crystal & symmetry & case & theory & remark & result \\
\hline
HfVS₂Se₂ & Pm & sheet, 1 layer thick & r²SCAN & doubtful & work function 6.0 eV \\
RbErO₂ & R3̄m & (112̄0) facet, film 3.4 angstroms in thickness & HISS & - & calculated bandgap energy 4.1 eV \\
ordered In₀.₈Ga₀.₂As₀.₄Sb₀.₆ & Imm2 & (100) facet, film 8.9 angstroms in thickness & rVV10 & doubtful: it includes the strain energy of another functional's geometry & surface energy γ 0.5 J m⁻² \\
CuGe₂As₃ & Imm2 & (010) facet, film 17.7 angstroms in thickness & r2SCAN+SOC & - & surface energy γ 0.7 J m⁻² \\
BaCu₃S₃ & Pm3̄n & neutral interstitial sulfur, cell size N_atoms = 28 & r²SCAN & - & largest displacement magnitude among host-lattice atoms 0.997 Å \\
A15 Nb₃Rh & - & - & vdW-DF-cx & - & density of states within about 0.4 eV of the Fermi energy 0.933 states/eV per atom \\
Sr₂MgAu₃Al₄ & P4̄m2 & neutral vacancy on the aluminum sublattice (site 2 of 3), cell size N_atoms = 30 & GGA-PBEsol & - & density of states within about 0.4 eV of the Fermi energy 0.519 states/eV per atom \\
ordered Ga₀.₆Al₀.₄P & Imm2 & (100) facet, film 3.9 angstroms in thickness & HISS & doubtful: it includes the strain energy of another functional's geometry & surface energy γ 0.8 J m⁻² \\